Simulation summary

We ran TM on RbFeO6Cl (P312, no. 149) and found that its volume is 13.6 Å³/atom.

When Ta3Nb4 (I4/mmm, no. 139) (-2.4% biaxial strain in the (001) plane) is calculated with PET-OMAD-S (machine-learned potential), the lowest optical phonon at the zone centre (negative if imaginary) is 40.92 cm⁻¹.

When GeSc2SeTe3 (R3m) is calculated with vdW-DF2, the lowest optical phonon at the zone centre (negative if imaginary) is 15.71 cm⁻¹.

When Ta2Nb7 (C2/m, no. 12) is calculated with r2SCAN (remark: without LO-TO splitting), the highest zone-center phonon is 196 cm-1.

When V6Pd2CuAu (Amm2, no. 38) is calculated with AM05, the theoretical band gap is 0.00 eV.

When CsI2 (C2/m, no. 12) (+6.75% shear strain between [010] and [100]) is calculated with PBEsol (remark: without LO-TO splitting), the highest zone-center phonon is 160 cm-1.

When Cu2CdSiSe4 (Pmn21, no. 31) (+2% uniaxial strain along [100]) is calculated with r2SCAN, the volume is 22.6 Å³/atom.

When pyrochlore Y2Hf2O7 is calculated with SCAN+rVV10, the formation energy is -4.00 eV/atom.

When In3AlAs2Sb2 (P3m1) (-2% uniaxial strain along [0001]) is calculated with PET-OMAD-S (machine-learned potential), the volume is 29.6 Å³/atom.

We ran r2SCAN on ordered Mg0.25Cd0.25Hg0.5S (Pm, no. 6) and found that its volume is 25.0 Å³/atom.

When AgCuGa2Se4 (I-4) (at 4 GPa) is calculated with r2SCAN, the lattice constant a is 5.682 Å, the lattice constant c is 10.93 Å, the density is 5.896 g/cm³, the mean distance to the nearest neighbour is 2.407 Å and the mean distance from the Ga site to its 4 nearest neighbours is 2.393 Å.

We ran r2SCAN on Tl3VSe4 (I-43m, no. 217) (+1.5% biaxial strain in the (111) plane) and found that its theoretical smallest direct gap is 1.769 eV.

We ran PET-OMat-S (machine-learned potential) on ordered Hf0.5Zr0.5N (P63/mmc, no. 194) (remark: without LO-TO splitting) and found that its highest zone-center phonon is 555 cm-1.

When ordered Mg0.5Cd0.5Se (P-4m2, no. 115) is calculated with WC, the volume is 27.0 Å³/atom.

We ran MACE-MPA-0 (machine-learned potential) on Ag2HgGeS2Te2 (C2, no. 5) and found that its lowest optical phonon at the zone centre (negative if imaginary) is 23.49 cm⁻¹.

When Ta8Au (I4/mmm, no. 139) is calculated with EAM (force field) (remark: without LO-TO splitting), the highest zone-center phonon is 155 cm-1.